PBEsol gives anatase-phase TiO2 in which 3 V and 1 Li replace Ti atoms in a cell of 16 formula units (lowest in energy of the arrangements tried, cell shape and volume relaxed, space group P1) (remark: not checked against measurements) a lowest zone-center optical phonon (48-atom cell, no LO-TO splitting) of 56 cm-1 and a highest zone-center optical phonon (48-atom cell, no LO-TO splitting) of 993 cm-1. PBEsol predicts that NaCl-type MgO with 4 Cd substituted for Mg per 16 formula units (one SQS realization, zero-stress geometry, s.g. P1) (remark: not checked against measurements) has a lowest zone-center optical phonon (32-atom cell, no LO-TO splitting) of 118 cm-1 and a highest zone-center optical phonon (32-atom cell, no LO-TO splitting) of 592 cm-1. PBEsol gives a NaCl-type MgO–ZnO superlattice with (001) orientation (alternating 2 and 2 cation layers, stress-free, space group P4/nmm) (remark: not checked against measurements) a lowest zone-center optical phonon (16-atom cell, no LO-TO splitting) of 120 cm-1 and a highest zone-center optical phonon (16-atom cell, no LO-TO splitting) of 566 cm-1. PBEsol gives a perovskite cell of 8 BaTiO3 units with co-substitution of 2 Ba by Nd and 2 Ti by Al (single stress-free SQS cell, Cm) (remark: not checked against measurements) a lowest zone-center optical phonon (40-atom cell, no LO-TO splitting) of 52 cm-1 and a highest zone-center optical phonon (40-atom cell, no LO-TO splitting) of 799 cm-1. PBEsol predicts that In-doped rutile TiO2 with 2 In replacing Ti and 1 O vacancy per 16 formula units (lowest in energy of the arrangements tried, cell shape and volume relaxed, space group P1) (remark: not checked against measurements; the rutile cell can't hold a distortion that may lower it) has a lowest zone-center optical phonon (47-atom cell, no LO-TO splitting) of 64 cm-1 and a highest zone-center optical phonon (47-atom cell, no LO-TO splitting) of 830 cm-1. PBEsol gives a perovskite cell of 8 SrTiO3 units with co-substitution of 2 Sr by Nd and 2 Ti by Al (single stress-free SQS cell, Cm) (remark: not checked against measurements) a lowest zone-center optical phonon (40-atom cell, no LO-TO splitting) of 51 cm-1 and a highest zone-center optical phonon (40-atom cell, no LO-TO splitting) of 808 cm-1. PBEsol predicts that PbTiO3 (perovskite) (monoclinic Cm-phase film, (111) orientation, biaxial strain of +2%) (remark: not checked against measurements) has a lowest zone-center optical phonon (20-atom cell, no LO-TO splitting) of 36 cm-1 and a highest zone-center optical phonon (20-atom cell, no LO-TO splitting) of 801 cm-1. PBEsol predicts that perovskite-type SrHfO3 with 2 Gd and 1 vacancy, both on the Sr sublattice, per 8 formula units (unstressed, most stable arrangement identified, Pm space group) (remark: not checked against measurements) has a lowest zone-center optical phonon (39-atom cell, no LO-TO splitting) of 61 cm-1 and a highest zone-center optical phonon (39-atom cell, no LO-TO splitting) of 810 cm-1.